Computed values

## non-crystalline SiLaAlOx (Si:La:Al = 56:27:17)
r2SCAN results
remark: a learned potential made the glass
calculated band gap including tail states: 4.161 eV

## non-crystalline HfSiTaOx (Hf:Si:Ta = 89:6:5)
r²SCAN+rVV10 results
remark: a learned potential made the glass
harmonic specific heat at 100 K: 0.118 J/g·K
harmonic specific heat at 150 K: 0.175 J/g·K
harmonic specific heat at 200 K: 0.220 J/g·K
harmonic specific heat at 250 K: 0.254 J/g·K
harmonic specific heat at room temperature: 0.279 J/g·K
harmonic specific heat at 400 K: 0.312 J/g·K

## non-crystalline Ga–Ge–Si–Se–S (7 at.% Ga, 27 at.% Ge, 14 at.% Si, 6.8 at.% Se and 45.2 at.% S)
r²SCAN+D3 results
remark: a learned potential made the glass
E_form: -0.352 eV atom⁻¹

## non-crystalline Li₂O-doped TeO₂ (20 mol% Li₂O)
r²SCAN+rVV10 results
remark: a learned potential made the glass
Cahill minimum lattice thermal conductivity at room temperature: 0.57 W/m-K
Cahill–Pohl κ_min(T → ∞): 0.59 W/m-K
longitudinal speed of sound: 3.10 km/s
transverse sound velocity: 1.69 km/s